{"compound": "AlCl3/OH:4H-SiC(0001), with each top-layer Si bonded to a single OH", "system": "coverage 1.02 per nm², intact", "method": "r²SCAN+rVV10", "remark": "an idealized termination", "deformation energy of the surface [eV]": 1.40, "adsorbate strain energy (distortion/interaction analysis) [eV]": 2.21, "E_int between the deformed adsorbate and surface [eV]": -5.38, "nonlocal vdW term of the adsorption energy [eV]": -0.43, "change in zero-point energy upon adsorption [eV]": 0.03, "highest harmonic vibrational frequency of the adsorbate [1/cm]": 433}
{"compound": "gas-phase DEA channel HfCl4(PH3) + e⁻ → HfCl4⁻ + PH3", "method": "r²SCAN-D4//ωB97X-D3(BJ)", "remark": "not checked against measurements", "0 K thermochemical limit for the reaction [eV]": -0.73}
{"compound": "rock-salt phase of AlN containing 2.08 at.% Be (cation basis) and 2.08 at.% O (anion basis)", "system": "stress-free, one quasi-random Al47BeN47O cell", "method": "r²SCAN+rVV10", "volume/cation [Å3]": 16.37}
{"compound": "*CH3CHC(O)CHCHCHC + *O → *CH2CHC(O)CHCHCHC + *OH on Rh(111)", "method": "rev-vdW-DF2", "remark": "the barrier may be too low, as DFT didn't follow the whole path", "C–H distance in the transition state, breaking bond [Å]": 1.46, "r(H···O) of the newly forming bond in the transition structure [Å]": 1.13, "ν‡ (magnitude of the imaginary frequency, fixed slab) [1/cm]": 914, "net charge on the adsorbate at the saddle point (Bader partitioning) [e]": -1.27, "zero-point vibrational energy correction to the forward reaction barrier [eV]": -0.15}
{"compound": "the aqueous cleavage of the Hf-O bond of Hf(OH)3-OHf(OH)3 (a cluster model of HfO2) by two HF", "system": "3 further explicit waters, etchant at 1 mol/L, its parts already together, an alternative to the lowest path found, a path on which the metal first binds the new group", "method": "r²SCAN-D4/SMD//B3LYP-D4", "remark": "this method missed its lab check; the metal has fewer neighbors than in many solids, so may react far more easily than its film; the metal may hold too few waters; ωB97M-V's barriers on metals are below measured ones; forms with a further bridge, which can be much lower, were left out", "Δ‡G at 25 °C (greatest increase from the reactants or any preceding local minimum) [kJ/mol]": 61.6}
{"compound": "Pt2ZrIn intermetallic", "space_group": "Fm-3m, no. 225", "system": "r2SCAN structure", "method": "DFT (PBEsol)", "remark": "the lattice has imaginary phonons at 295 K in one or more functionals", "ρλ at constant λ [×10⁻¹⁶ Ω m²]": 10.0}
{"compound": "an isolated pair of neutral Li and Ca atoms", "system": "lowest electronic state found, relative to the separate atoms", "method": "scalar-relativistic PBE0", "remark": "not checked against measurements", "interaction energy at a separation of 0.3 Å [eV]": 671.9, "interaction energy at a separation of 0.35 Å [eV]": 470.6, "interaction energy at a separation of 0.4 Å [eV]": 338.2, "interaction energy at a separation of 0.45 Å [eV]": 249.8, "interaction energy at a separation of 0.5 Å [eV]": 189.7, "interaction energy at a separation of 0.6 Å [eV]": 118.5}
{"compound": "monoclinic ZrO2", "system": "C–H defect pair (C_{O}–H_{i}), charge -1, at a 4-fold site of O, C1 symmetry, local vibrational mode: the 2nd highest of 2, a bend or wag of H across its bond to C", "method": "PBEsol at r²SCAN's lattice", "remark": "the structure may be metastable in r2SCAN", "wave number within the harmonic approximation [1/cm]": 955}